compound; symmetry; method; result
Be2CaN2; I4/mcm, #140; MPB, on r²SCAN+rVV10 with the gap of HSE06; minimum wavelength for anomalous GVD in a waveguide 686 nm
Al8Sr3; Immm, #71; r2SCAN meta-GGA; "frequency of the lowest-lying optic mode at the zone centre 31 cm^-1; ω_max(Γ) without LO-TO splitting 366 cm^-1"